{"compound": "orthorhombic Sc6ZnCd4Si", "space_group": "Amm2", "method": "DFT (r2SCAN)", "mean atomic volume [Å³/atom]": 21}